Calculated properties

Calculations on Ba2V2O7 (C2/m) with r2SCAN yield a strongest infrared line of 747 cm-1, a strongest infrared line's intensity of 3117 km/mol, a total infrared intensity of 9717 km/mol and a highest polar longitudinal frequency of 951 cm-1.